SnSSe-over-SnSe₂ heterostructure (S-Sn-Se upward) with a top-layer displacement of 7/12 along the long cell diagonal relative to AbC CaB stacking, sites lettered from the bottom, anions in capitals, strained to a common lattice, AbC AbC is at 1/3 by r²SCAN+rVV10 (remark: not checked against measurements) => relative stacking energy (AbC AbC taken as zero) 23.21 meV per unit cell, interlayer spacing d (between the facing atomic planes) 3.221 Å, potential step ΔV (upper minus lower vacuum) 268.2 mV
bilayer of HfSSe (S-Hf-Se from the bottom) in AbC CaB stacking, sites lettered from the bottom, anions in capitals by r²SCAN+rVV10 (remark: not checked against measurements) => relative stacking energy (AbC AbC taken as zero) 76.38 meV per unit cell, interlayer spacing d (between the facing atomic planes) 3.668 Å, potential step ΔV (upper minus lower vacuum) -107.9 mV
a parallel bilayer of CdI2-type ZnI2 with its upper layer shifted 1/6 of the cell's long diagonal from AbC CaB stacking, sites lettered from the bottom, anions in capitals, AbC AbC is at 1/3 by r²SCAN+rVV10 (remark: not checked against measurements) => relative stacking energy (AbC AbC taken as zero) 40.19 meV per unit cell, interlayer spacing d (between the facing atomic planes) 3.921 Å
bilayer of BiTeI (Te-Bi-I from the bottom) in AbC CaB stacking, sites lettered from the bottom, anions in capitals by rev-vdW-DF2 (remark: not checked against measurements; sensitive to the choice of valence shells) => relative stacking energy (AbC AbC taken as zero) 96.92 meV per unit cell, interlayer spacing d (between the facing atomic planes) 3.975 Å
parallel bilayer of CdI2-type PbBr2 midway between AbC AbC and AbC BcA stacking, sites lettered from the bottom, anions in capitals by rev-vdW-DF2 (remark: not checked against measurements; sensitive to the choice of valence shells) => relative stacking energy (AbC AbC taken as zero) 20.72 meV per unit cell, interlayer spacing d (between the facing atomic planes) 3.138 Å
bilayer of ZrSSe (S-Zr-Se from the bottom) midway between AbC AbC and AbC BcA stacking, sites lettered from the bottom, anions in capitals by r²SCAN+rVV10 (remark: not checked against measurements) => relative stacking energy (AbC AbC taken as zero) 25.28 meV per unit cell, interlayer spacing d (between the facing atomic planes) 3.208 Å, potential step ΔV (upper minus lower vacuum) -142.2 mV
parallel bilayer of CdI2-type ZnCl2 with its upper layer shifted 7/12 of the cell's long diagonal from AbC CaB stacking, sites lettered from the bottom, anions in capitals, AbC AbC is at 1/3 by r²SCAN+rVV10 (remark: not checked against measurements) => relative stacking energy (AbC AbC taken as zero) 5.21 meV per unit cell, interlayer spacing d (between the facing atomic planes) 3.158 Å
a parallel bilayer of CdI2-type ZnBr2 on ZrS2 in AbC CaB stacking, sites lettered from the bottom, anions in capitals, strained to a common lattice by optB86b-vdW (remark: not checked against measurements; sensitive to the choice of valence shells) => relative stacking energy (AbC AbC taken as zero) 64.04 meV per unit cell, interlayer spacing d (between the facing atomic planes) 3.631 Å
SnSSe (S-Sn-Se from the top) on PtSe₂ in the AbC BcA stacking, sites lettered from the bottom, anions in capitals, strained to a common lattice by LDA (remark: not checked against measurements) => relative stacking energy (AbC AbC taken as zero) -4.88 meV per unit cell, interlayer spacing d (between the facing atomic planes) 2.739 Å, potential step ΔV (upper minus lower vacuum) -259.5 mV, rigid-layer shear (C) mode frequency 20.4 1/cm, layer-breathing phonon frequency with the layers treated as rigid 34.4 1/cm
SnSSe (S-Sn-Se from the bottom) on ZrS₂ bilayer midway between AbC AbC and AbC BcA stacking, sites lettered from the bottom, anions in capitals, strained to a common lattice by r²SCAN+rVV10 (remark: not checked against measurements) => relative stacking energy (AbC AbC taken as zero) 21.30 meV per unit cell, interlayer spacing d (between the facing atomic planes) 3.154 Å, potential step ΔV (upper minus lower vacuum) 297.9 mV
HfSSe (S-Hf-Se from the top) on HfSe₂ in the AbC BcA stacking, sites lettered from the bottom, anions in capitals, strained to a common lattice by r²SCAN+rVV10 (remark: not checked against measurements) => relative stacking energy (AbC AbC taken as zero) 22.54 meV per unit cell, interlayer spacing d (between the facing atomic planes) 3.275 Å, potential step ΔV (upper minus lower vacuum) 66.9 mV, rigid-layer shear (C) mode frequency 9.6 1/cm, layer-breathing phonon frequency with the layers treated as rigid 26.4 1/cm, sheet density of electrons donated by the lower layer to the upper layer 0.12 ×10¹² cm⁻²
ZrSSe (S-Zr-Se from the bottom) on ZrSe₂ bilayer midway between AbC AbC and AbC BcA stacking, sites lettered from the bottom, anions in capitals, strained to a common lattice by LDA (remark: not checked against measurements; rough, as the gap is nearly or fully closed) => relative stacking energy (AbC AbC taken as zero) 35.98 meV per unit cell, interlayer spacing d (between the facing atomic planes) 2.973 Å, potential step ΔV (upper minus lower vacuum) -101.8 mV
PtSSe (Se-Pt-S from the top) on PtSe₂ in the AbC BcA stacking, sites lettered from the bottom, anions in capitals, strained to a common lattice by r²SCAN+rVV10 (remark: not checked against measurements) => relative stacking energy (AbC AbC taken as zero) 31.06 meV per unit cell, interlayer spacing d (between the facing atomic planes) 3.070 Å, potential step ΔV (upper minus lower vacuum) 556.2 mV, rigid-layer shear (C) mode frequency 12.9 1/cm, layer-breathing phonon frequency with the layers treated as rigid 27.4 1/cm, sheet density of electrons donated by the lower layer to the upper layer 5.22 ×10¹² cm⁻²
HfSSe (S-Hf-Se from the bottom) on ZrS₂ bilayer midway between AbC AbC and AbC BcA stacking, sites lettered from the bottom, anions in capitals, strained to a common lattice by LDA (remark: not checked against measurements) => relative stacking energy (AbC AbC taken as zero) 31.22 meV per unit cell, interlayer spacing d (between the facing atomic planes) 2.960 Å, potential step ΔV (upper minus lower vacuum) -3.4 mV
a bilayer of ZrSSe (S-Zr-Se from the bottom) on ZrS2 in AbC CaB stacking, sites lettered from the bottom, anions in capitals, strained to a common lattice by LDA (remark: not checked against measurements) => relative stacking energy (AbC AbC taken as zero) 67.74 meV per unit cell, interlayer spacing d (between the facing atomic planes) 3.297 Å, potential step ΔV (upper minus lower vacuum) -45.7 mV
parallel bilayer of CdI2 midway between AbC AbC and AbC BcA stacking, sites lettered from the bottom, anions in capitals by r²SCAN+rVV10 (remark: not checked against measurements) => relative stacking energy (AbC AbC taken as zero) 16.29 meV per unit cell, interlayer spacing d (between the facing atomic planes) 3.638 Å